Calculated properties

r2SCAN predicts that the Si-O pair (Si on Cu's site and interstitial O) in Cu (Fm-3m) (108-site supercell, 4.02 Å apart, sharing 1 host neighbour, O beside 6 Cu) (remark: not checked against measurements) has a binding energy of the complex (positive if association is favoured) of 0.015 eV.